Relaxed structures from a DFT study of Si on In's site at the In core of the perfect 60° dislocation in InP (F-43m)

They can include metastable forms and reference structures, such as a clean host or a free molecule. Learned potentials proposed many of the starting structures, and made any amorphous part.

The defect in the dipole's cell (In287P288Si, charge -1), relaxed in r2SCAN:
576
Lattice="19.6787 -20.5315 -0.9592 23.5939 20.5315 0.4259 0 0 16.707" pbc="T T T"
P 23.954 -3.819 -0.064
In 19.057 -2.973 -0.068
In 26.367 -2.936 -0.059
P 16.715 -3.88 0.04
P 21.722 -7.245 0.123
P 29.096 -7.175 0.135
In 24.128 -6.384 0.089
P 31.588 -3.537 0.074
P 21.51 -17.532 0.212
In 23.968 -16.657 0.204
P 24.137 -14.088 0.224
In 26.583 -13.251 0.229
P 26.645 -10.664 0.191
In 21.78 -9.808 0.2
In 29.08 -9.787 0.215
In 16.909 -6.419 0.207
In 31.521 -6.186 0.185
P 11.423 -0.637 0.239
In 16.783 -16.689 0.271
P 16.946 -14.132 0.34
In 19.34 -13.242 0.264
P 19.381 -10.684 0.262
In 14.623 -9.848 0.399
P 14.553 -7.319 0.41
In 34.231 -2.832 0.369
P 12.243 -10.708 0.541
In 12.065 -3.09 0.452
In 9.827 -6.623 0.645
P 42.153 -0.467 0.58
P 35.002 -0.372 0.587
In 37.453 0.411 0.573
P 7.411 -7.338 0.772
P 9.806 -4.134 0.801
P 37.986 2.94 0.773
In 5.359 -2.934 0.933
In 33.415 4.088 0.921
In 35.863 7.309 0.895
In 31.424 0.85 0.998
P 33.444 6.592 1.024
P 6.044 -0.448 1.14
In 1.325 0.464 1.106
P 30.959 3.423 1.052
In 31.015 10.677 1.123
In 8.575 0.385 1.163
P 9.214 2.9 1.194
In 28.651 7.331 1.242
P 28.622 9.856 1.222
In 11.798 3.611 1.279
P 11.774 6.258 1.256
P 26.297 6.431 1.334
In 14.189 7.214 1.322
P 14.208 9.83 1.255
P 21.486 9.814 1.348
In 16.646 10.676 1.324
In 23.882 10.695 1.323
P 16.727 13.256 1.318
P 23.951 13.251 1.348
In 26.346 14.151 1.308
P 16.865 2.956 1.448
In 26.504 3.893 1.378
P 19.118 6.388 1.389
In 21.52 7.253 1.385
In 19.172 14.098 1.362
P 19.402 16.658 1.419
P 26.547 16.7 1.395
In 21.857 17.548 1.432
P 14.926 -0.555 1.468
P 24.154 2.971 1.472
In 19.275 3.823 1.482
In 17.268 0.404 1.634
P 22.165 -0.455 1.727
P 29.319 -0.354 1.742
In 24.531 0.432 1.729
P 20.289 -3.846 2.04
In 22.673 -2.981 2
P 27.693 -3.775 2.061
In 15.505 -3.005 2.11
In 30.125 -2.806 2.083
P 25.38 -7.233 2.188
In 20.491 -6.398 2.205
In 27.802 -6.351 2.202
In 20.339 -16.663 2.305
P 20.519 -14.103 2.346
In 22.936 -13.23 2.312
P 22.992 -10.663 2.289
P 30.279 -10.717 2.315
In 25.414 -9.807 2.27
P 18.112 -7.277 2.295
P 32.731 -7.149 2.293
P 17.92 -17.572 2.351
In 15.789 -13.248 2.436
In 18.185 -9.827 2.353
In 35.202 -6.368 2.437
P 15.803 -10.705 2.474
In 13.365 -6.481 2.514
P 13.226 -3.96 2.521
P 35.389 -3.796 2.473
In 37.902 -2.985 2.549
In 11.052 -9.909 2.65
In 33.702 0.676 2.631
P 11.018 -7.401 2.717
P 38.562 -0.482 2.665
In 41.006 0.428 2.666
In 36.859 3.893 2.849
In 6.288 -6.446 2.88
In 8.78 -3.177 2.918
P 6.378 -3.911 3
P 34.463 3.124 2.988
P 36.997 6.428 2.965
In 32.254 7.377 3.135
P 2.455 -0.43 3.189
In 4.922 0.463 3.225
P 32.22 9.891 3.196
P 9.531 -0.735 3.281
P 5.476 2.995 3.251
In 7.988 3.799 3.278
In 29.875 4.093 3.265
P 8.104 6.385 3.281
P 29.854 6.601 3.331
In 10.569 7.194 3.331
In 27.451 10.712 3.33
In 13.005 10.76 3.326
In 13.562 0.259 3.432
P 13.143 2.842 3.39
P 15.454 6.371 3.427
In 25.11 7.282 3.433
P 17.864 9.81 3.419
P 25.069 9.831 3.404
In 20.283 10.668 3.438
P 20.366 13.232 3.447
P 27.486 13.253 3.379
In 22.781 14.114 3.445
P 27.626 3.019 3.497
In 15.561 3.784 3.504
P 22.735 6.395 3.477
In 17.877 7.234 3.467
P 23.012 16.669 3.512
In 25.433 17.588 3.495
P 20.54 2.97 3.585
In 22.928 3.841 3.555
P 18.547 -0.456 3.765
P 25.76 -0.453 3.849
In 20.921 0.424 3.783
In 28.094 0.505 3.761
P 23.941 -3.841 4.113
In 19.058 -2.973 4.109
In 26.353 -2.97 4.112
P 16.716 -3.881 4.216
P 31.576 -3.547 4.238
P 21.714 -7.255 4.299
P 29.093 -7.178 4.306
In 24.121 -6.401 4.264
P 21.503 -17.534 4.389
In 16.755 -16.691 4.436
In 23.964 -16.659 4.381
P 24.134 -14.09 4.4
In 26.581 -13.253 4.405
In 19.331 -13.247 4.438
P 19.375 -10.689 4.437
P 26.643 -10.666 4.366
In 21.775 -9.816 4.375
In 29.078 -9.79 4.389
In 16.911 -6.42 4.384
In 31.518 -6.196 4.352
P 11.425 -0.632 4.416
P 16.936 -14.134 4.514
In 34.201 -2.838 4.542
In 14.624 -9.852 4.576
P 14.555 -7.321 4.587
In 12.067 -3.085 4.632
P 12.246 -10.716 4.719
P 42.143 -0.466 4.744
P 34.888 -0.335 4.694
In 37.382 0.434 4.719
In 9.83 -6.616 4.824
P 37.943 2.955 4.929
P 7.414 -7.33 4.953
P 9.807 -4.128 4.98
In 5.362 -2.936 5.108
In 33.435 4.062 5.119
In 35.854 7.298 5.07
P 33.439 6.572 5.202
P 6.051 -0.45 5.314
In 8.58 0.385 5.339
In 1.319 0.462 5.277
P 31.063 3.24 5.329
In 31.02 10.685 5.303
P 9.217 2.9 5.37
P 11.775 6.259 5.432
In 28.651 7.375 5.43
P 14.209 9.831 5.429
P 28.616 9.895 5.425
In 11.8 3.611 5.456
P 26.308 6.428 5.518
In 14.19 7.215 5.498
P 21.49 9.809 5.525
In 16.646 10.679 5.498
In 23.888 10.691 5.5
P 23.955 13.247 5.525
P 16.728 13.261 5.486
In 19.174 14.098 5.536
In 26.351 14.143 5.481
P 14.925 -0.556 5.646
P 16.869 2.956 5.623
In 26.45 3.882 5.583
P 19.119 6.386 5.565
In 21.522 7.248 5.564
P 19.404 16.658 5.592
P 26.551 16.693 5.568
In 21.86 17.546 5.606
P 24.109 2.961 5.674
In 19.281 3.821 5.656
In 17.267 0.403 5.811
P 22.161 -0.463 5.907
P 29.306 -0.423 5.889
In 24.528 0.424 5.9
In 31.414 0.857 6.095
P 20.286 -3.85 6.218
P 27.683 -3.798 6.239
In 22.669 -2.989 6.176
In 15.505 -3.006 6.287
In 30.13 -2.887 6.273
In 25.411 -9.816 6.447
P 25.375 -7.242 6.365
In 20.489 -6.402 6.382
In 27.799 -6.373 6.379
P 17.895 -17.568 6.52
In 20.322 -16.665 6.477
P 20.512 -14.106 6.521
In 22.931 -13.235 6.488
P 22.988 -10.668 6.466
P 30.278 -10.718 6.49
In 18.186 -9.827 6.531
P 18.111 -7.279 6.473
P 32.731 -7.152 6.465
In 15.793 -13.245 6.615
In 35.203 -6.37 6.604
P 35.392 -3.791 6.633
P 15.805 -10.704 6.653
In 13.365 -6.483 6.689
P 13.226 -3.962 6.698
In 37.908 -2.98 6.719
In 11.051 -9.914 6.824
P 38.533 -0.467 6.802
In 40.992 0.43 6.823
P 11.018 -7.405 6.894
In 34.027 0.66 6.917
In 36.905 3.905 7.05
In 6.288 -6.442 7.06
In 8.778 -3.175 7.097
P 37.001 6.436 7.146
P 6.377 -3.907 7.18
P 34.513 3.151 7.205
In 32.259 7.367 7.311
P 2.463 -0.436 7.354
In 4.927 0.461 7.396
P 5.478 2.993 7.424
P 32.221 9.881 7.373
P 9.53 -0.733 7.461
In 7.989 3.798 7.453
In 29.931 4.046 7.483
P 8.104 6.384 7.457
P 29.867 6.56 7.493
In 10.569 7.193 7.506
In 27.444 10.731 7.527
In 13.005 10.757 7.501
In 13.56 0.258 7.609
P 13.145 2.842 7.567
P 15.454 6.37 7.603
In 17.877 7.231 7.643
In 25.114 7.28 7.609
P 17.865 9.807 7.59
P 25.068 9.83 7.587
In 20.285 10.665 7.612
P 20.368 13.229 7.62
P 27.483 13.267 7.567
In 22.784 14.112 7.619
P 27.653 3.008 7.671
In 15.565 3.783 7.681
P 22.736 6.393 7.659
P 23.016 16.667 7.684
In 25.438 17.582 7.669
P 20.524 2.965 7.772
In 22.906 3.838 7.754
P 18.543 -0.459 7.942
P 25.768 -0.47 8.019
In 20.917 0.42 7.96
In 28.095 0.492 7.952
P 23.938 -3.846 8.291
In 19.055 -2.977 8.286
In 26.353 -2.989 8.296
In 24.119 -6.407 8.442
P 16.714 -3.884 8.394
P 31.583 -3.567 8.428
P 26.642 -10.669 8.543
P 21.712 -7.258 8.477
P 29.093 -7.186 8.485
In 31.522 -6.218 8.534
P 21.507 -17.533 8.553
In 16.765 -16.688 8.627
In 23.966 -16.659 8.551
P 24.134 -14.091 8.574
In 26.581 -13.256 8.58
In 19.333 -13.247 8.617
P 19.375 -10.689 8.616
In 21.774 -9.818 8.553
In 29.079 -9.798 8.566
In 16.908 -6.423 8.562
P 11.425 -0.634 8.594
P 16.937 -14.133 8.694
In 34.218 -2.887 8.725
In 14.621 -9.856 8.754
P 14.553 -7.325 8.764
In 12.066 -3.087 8.808
P 12.242 -10.722 8.896
P 42.158 -0.467 8.89
In 37.481 0.43 8.926
In 9.829 -6.62 9
P 35.016 -0.412 8.964
P 7.413 -7.335 9.129
P 37.952 2.96 9.141
P 9.806 -4.131 9.156
In 5.359 -2.934 9.288
In 33.423 4.036 9.345
In 35.849 7.291 9.252
In 1.33 0.463 9.438
P 33.436 6.551 9.381
P 6.046 -0.449 9.493
In 8.577 0.384 9.518
P 9.214 2.9 9.547
In 31.017 10.68 9.476
P 31.061 3.198 9.611
In 11.799 3.61 9.632
P 11.773 6.257 9.608
In 28.663 7.34 9.593
P 14.208 9.828 9.605
P 28.621 9.867 9.599
P 19.117 6.387 9.744
P 26.314 6.414 9.691
In 14.189 7.213 9.674
In 21.52 7.249 9.741
P 21.487 9.811 9.704
In 16.646 10.673 9.669
In 23.883 10.695 9.678
P 16.729 13.254 9.652
P 23.952 13.25 9.705
In 19.173 14.097 9.706
In 26.347 14.147 9.67
P 14.923 -0.558 9.823
P 16.868 2.956 9.806
In 19.28 3.822 9.845
In 26.476 3.866 9.763
P 19.408 16.658 9.758
P 26.548 16.697 9.752
In 21.864 17.547 9.777
P 24.127 2.958 9.853
In 17.264 0.402 9.988
P 22.166 -0.464 10.079
P 29.331 -0.429 10.074
In 24.536 0.42 10.075
P 20.285 -3.851 10.395
P 27.685 -3.804 10.421
In 22.669 -2.99 10.354
In 31.457 0.805 10.384
P 25.376 -7.244 10.543
In 15.504 -3.008 10.464
In 30.133 -2.897 10.461
P 22.991 -10.667 10.642
In 25.413 -9.816 10.625
P 32.73 -7.163 10.648
In 20.488 -6.403 10.559
In 27.8 -6.378 10.559
P 17.932 -17.567 10.693
In 20.349 -16.661 10.651
P 20.521 -14.102 10.697
In 22.938 -13.233 10.665
P 30.276 -10.721 10.67
In 18.183 -9.829 10.709
P 18.109 -7.281 10.651
In 15.79 -13.248 10.795
P 15.8 -10.707 10.833
In 35.208 -6.402 10.78
P 35.41 -3.833 10.807
In 13.363 -6.486 10.866
P 13.225 -3.965 10.874
In 37.92 -2.995 10.896
In 11.049 -9.917 11
P 38.638 -0.5 10.972
In 41.066 0.429 10.992
P 11.016 -7.409 11.07
In 34.086 0.637 11.133
In 6.286 -6.447 11.236
In 8.777 -3.179 11.274
In 36.879 3.902 11.258
P 36.996 6.432 11.329
P 6.375 -3.912 11.357
P 34.478 3.143 11.447
P 2.451 -0.426 11.533
In 32.256 7.364 11.483
P 32.218 9.878 11.547
P 9.528 -0.736 11.639
In 4.919 0.464 11.574
P 5.474 2.995 11.6
In 7.987 3.798 11.63
P 8.102 6.383 11.634
P 13.14 2.84 11.744
P 29.87 6.541 11.674
In 10.568 7.19 11.684
In 13.004 10.748 11.68
In 27.452 10.706 11.704
P 27.485 13.248 11.745
In 13.557 0.255 11.786
In 29.938 4.029 11.778
P 15.451 6.37 11.781
P 22.737 6.392 11.834
In 17.874 7.235 11.82
In 25.112 7.281 11.772
P 17.86 9.81 11.768
P 25.068 9.83 11.761
In 20.279 10.67 11.788
P 20.361 13.235 11.797
In 22.777 14.118 11.797
In 25.431 17.593 11.847
P 27.662 2.982 11.857
In 15.557 3.782 11.858
In 22.937 3.838 11.94
P 23.01 16.674 11.863
P 20.546 2.971 11.953
P 18.544 -0.457 12.117
In 20.919 0.423 12.13
In 28.105 0.458 12.148
P 25.763 -0.471 12.193
P 23.938 -3.846 12.467
In 19.056 -2.975 12.464
In 26.353 -2.987 12.477
In 24.12 -6.405 12.62
P 16.714 -3.884 12.571
P 31.592 -3.567 12.607
P 21.512 -17.53 12.738
In 23.969 -16.657 12.732
P 26.643 -10.667 12.722
In 21.777 -9.816 12.73
In 29.079 -9.794 12.746
P 21.713 -7.256 12.654
P 29.093 -7.183 12.667
In 16.907 -6.424 12.739
In 31.523 -6.215 12.715
In 16.8 -16.684 12.795
P 24.136 -14.089 12.754
In 26.583 -13.253 12.759
In 19.342 -13.243 12.793
P 19.378 -10.686 12.792
P 11.422 -0.637 12.773
P 16.949 -14.129 12.869
In 14.615 -9.858 12.934
P 14.55 -7.328 12.942
In 34.235 -2.925 12.894
In 12.064 -3.091 12.984
P 12.234 -10.726 13.075
P 35.188 -0.506 13.063
P 42.158 -0.463 13.096
In 37.596 0.416 13.083
In 9.826 -6.624 13.176
P 7.41 -7.341 13.306
P 9.804 -4.135 13.333
P 38.002 2.953 13.302
In 35.845 7.287 13.435
In 5.357 -2.933 13.463
In 1.33 0.466 13.629
In 33.365 4.045 13.591
P 33.424 6.555 13.559
In 31.015 10.675 13.65
P 6.041 -0.447 13.669
In 8.573 0.384 13.694
P 9.212 2.899 13.724
In 11.796 3.609 13.809
P 11.773 6.257 13.786
In 28.659 7.315 13.766
P 14.207 9.828 13.786
P 28.626 9.844 13.787
P 16.726 13.253 13.843
In 26.344 14.151 13.837
In 26.527 3.888 13.947
P 19.115 6.388 13.918
P 26.302 6.425 13.862
In 14.188 7.213 13.853
In 21.518 7.252 13.913
P 21.483 9.814 13.877
In 16.645 10.673 13.852
In 23.879 10.696 13.85
P 23.949 13.253 13.878
In 19.17 14.095 13.889
P 19.407 16.656 13.945
P 26.545 16.701 13.925
P 14.923 -0.561 14
P 16.863 2.953 13.978
P 24.173 2.974 14.047
In 19.273 3.822 14.012
In 21.862 17.551 13.959
P 30.944 3.279 14.052
In 17.265 0.4 14.164
In 24.529 0.43 14.243
P 22.163 -0.456 14.251
P 29.345 -0.405 14.25
In 22.673 -2.982 14.53
P 20.289 -3.846 14.572
P 27.69 -3.788 14.599
In 15.5 -3.013 14.64
In 30.136 -2.859 14.63
P 25.378 -7.237 14.72
In 20.492 -6.397 14.736
In 27.8 -6.363 14.739
In 20.347 -16.661 14.835
In 22.938 -13.23 14.843
P 22.992 -10.664 14.82
P 30.277 -10.719 14.848
In 25.414 -9.811 14.803
P 18.113 -7.276 14.827
P 32.729 -7.155 14.831
In 31.46 0.828 14.782
P 17.93 -17.567 14.879
P 20.522 -14.101 14.877
In 18.189 -9.824 14.885
In 15.802 -13.242 14.969
P 15.807 -10.701 15.008
In 13.352 -6.498 15.043
In 35.204 -6.389 14.971
P 13.221 -3.974 15.05
P 35.401 -3.82 15.01
In 37.911 -2.988 15.075
In 34.143 0.596 15.103
In 11.021 -9.943 15.178
P 11.004 -7.429 15.245
P 38.612 -0.493 15.204
In 41.043 0.43 15.199
In 6.286 -6.444 15.41
In 8.777 -3.177 15.449
In 36.931 3.906 15.409
P 6.375 -3.909 15.532
P 37.012 6.437 15.501
P 34.561 3.104 15.568
P 2.453 -0.428 15.718
In 32.224 7.315 15.664
P 32.184 9.836 15.723
P 9.527 -0.735 15.814
In 4.92 0.464 15.754
P 5.476 2.995 15.78
In 7.988 3.799 15.808
P 8.104 6.385 15.812
P 13.141 2.841 15.921
Si 29.914 4.115 15.9
P 29.827 6.381 15.854
In 10.569 7.193 15.862
P 17.861 9.81 15.949
P 25.064 9.835 15.934
In 27.442 10.726 15.866
In 13.004 10.755 15.859
P 27.481 13.262 15.913
In 13.559 0.257 15.963
P 27.874 3.11 16.021
In 15.559 3.782 16.034
P 15.452 6.37 15.958
P 22.733 6.397 16.006
In 17.875 7.234 15.997
In 25.108 7.287 15.952
In 20.28 10.669 15.966
P 20.363 13.234 15.977
In 22.778 14.117 15.974
P 23.01 16.673 16.043
In 25.431 17.591 16.025
P 20.53 2.969 16.119
In 22.911 3.842 16.097
P 18.547 -0.455 16.294
In 20.922 0.424 16.309
In 28.129 0.473 16.305
P 25.763 -0.406 16.365
